Simulation summary

amorphous oxide of Ga and Zn in the atomic ratio 1:2, Zn atom (bonded to 4 O; 3.82 Å from the defect) at interstitial H (charge -1; as a hydroxyl; nearest metals Ga at 2.4 Å, Zn at 2.5 Å, Zn at 2.5 Å, Zn at 2.7 Å and Zn at 2.7 Å) by HSE06 on r²SCAN geometries (remark: such values missed their lab check; a learned potential made the glass; metals trap two of the electrons, and in HSE06 such forms are almost never as stable as charge +1; includes a lasting rearrangement of the glass) => quadrupole coupling C_Q of ⁶⁷Zn -17.0 MHz
amorphous oxide of In and Zn in the atomic ratio 1:5, Zn atom (bonded to 4 O; 3.39 Å from the defect) at an O vacancy holding one H (charge +1; as H on metal; the missing O was bonded to 2 In and 2 Zn; nearest metals Zn at 2.0 Å, In at 2.2 Å, Zn at 2.3 Å, In at 2.4 Å and In at 2.8 Å) by r2SCAN (remark: such values missed their lab check; a learned potential made the glass) => quadrupole coupling C_Q of ⁶⁷Zn 19.8 MHz, field-gradient asymmetry η 0.45
amorphous oxide of In and Zn in the atomic ratio 1:3, Zn atom (bonded to 4 O; 2.90 Å from the defect) at interstitial H (charge -1; as a hydroxyl; nearest metals Zn at 2.4 Å, Zn at 2.9 Å, In at 2.9 Å, Zn at 2.9 Å and In at 3.0 Å) by HSE06 on r²SCAN geometries (remark: such values missed their lab check; a learned potential made the glass; it may ionize in a larger cell; metals trap two of the electrons, and in HSE06 such forms are almost never as stable as charge +1; includes a lasting rearrangement of the glass) => quadrupole coupling C_Q of ⁶⁷Zn 18.5 MHz
amorphous indium gallium zinc oxide with an atomic ratio of In:Ga:Zn = 1:1:4, Zn atom (neighbours O at 1.95, 2.00, 2.00 and 2.13 Å; H at 1.86 Å; nearest metal Zn at 2.95 Å; 1.86 Å from the defect) at interstitial H (charge -1; as H on metal; nearest metals Zn at 1.9 Å, In at 1.9 Å, Zn at 2.2 Å, Zn at 2.5 Å and Zn at 3.2 Å) by HSE06 on r²SCAN geometries (remark: such values missed their lab check; a learned potential made the glass; usually not the lowest form at this charge; includes a lasting rearrangement of the glass) => quadrupole coupling C_Q of ⁶⁷Zn -10.2 MHz, field-gradient asymmetry η 0.70
amorphous oxide of Ga and Zn in the atomic ratio 1:5, Zn atom (bonded to 4 O; 3.64 Å from the defect) at an O vacancy with one H 2.6 Å away (charge -1; as H on metal; the missing O was bonded to 1 Ga and 2 Zn; the metals nearest to the vacant site are Zn at 1.4 Å, Zn at 1.5 Å, Zn at 1.8 Å, Ga at 2.5 Å and Zn at 2.9 Å) by r2SCAN (remark: such values missed their lab check; a learned potential made the glass; it may ionize in a larger cell; metals trap two of the electrons, and in HSE06 such forms are almost never as stable as charge +1) => quadrupole coupling C_Q of ⁶⁷Zn 29.0 MHz, field-gradient asymmetry η 0.09